First-principles data

| Formula | Symmetry | Theory | Averaged LO-phonon energy E_LO [meV] |
|---|---|---|---|
| NbCsF6 | #148 | DFT-r2SCAN | 31 |
| AgScSe2 | P-3m1 | DFT-r2SCAN | 26 |